Simulation summary

DFT-r2SCAN gives trigonal K₂BaO₂ (space group P3̄m1, #164) a lowest optical phonon at the zone centre (negative if imaginary) of 63.03 cm⁻¹.